Calculated properties

Compound & Space group & Case & Functional & Result \\
\hline
Al3In3P3Sb2As & P1 & - & GGA-PBE & density of states within about 0.4 eV of the Fermi level 0.037 states/eV per atom; energy relative to the Pmm2 order -4.499 meV/atom \\
ordered Hf0.5Ti0.5Mo0.5W0.5O4 & Pm & - & AM05 & density of states within about 0.4 eV of the Fermi level 0.500 states/eV per atom; spin polarisation near the Fermi level 13.56 %; largest spin moment on one atom 0.900 μB \\
AlTi2Hf2N3 & P6_3/mmc & +1% biaxial strain parallel to (0001) & r²SCAN & density of states within about 0.4 eV of the Fermi level 0.279 states/eV per atom; energy relative to the unstrained cell 3.010 meV/atom; mean in-plane stress, positive in tension 3.870 GPa \\
TiWO4 & Pnc2 & uniaxially strained by -0.8% along [100] & GGA-PBE & density of states within about 0.4 eV of the Fermi level 0.640 states/eV per atom; energy relative to the unstrained cell 0.437 meV/atom; uniaxial stress, positive in tension -1.905 GPa \\
NiFeMnO4 & Imma & - & GGA-PBEsol & density of states within about 0.4 eV of the Fermi level 0.346 states/eV per atom; spin polarisation near the Fermi level 71.38 %; largest spin moment on one atom 3.135 μB \\
PbSiGe2 & P-4m2 & P222 atomic arrangement & GGA-PBE & density of states within about 0.4 eV of the Fermi level 0.116 states/eV per atom \\
Sn3ZrS6Te2 & Cm & +1.2% biaxial strain parallel to (001) & GGA-PBE & density of states within about 0.4 eV of the Fermi level 0.224 states/eV per atom; mean in-plane stress, positive in tension 0.497 GPa \\
TaMo3S6Se2 & Pm & -2% biaxial strain in the (001) plane & GFN1-xTB (tight binding) & density of states within about 0.4 eV of the Fermi level 0.272 states/eV per atom; energy relative to the unstrained cell 8.225 meV/atom; mean in-plane stress, positive in tension -3.728 GPa \\